{"compound": "gaseous CoF(CO)", "system": "name: carbonylfluorocobalt", "method": "binary-encounter-Bethe (BEB) theory on Hartree-Fock orbitals with an ωB97M-V threshold", "remark": "not checked against measurements", "total electron ionization cross section at 1000 eV [Å²]": 2.78}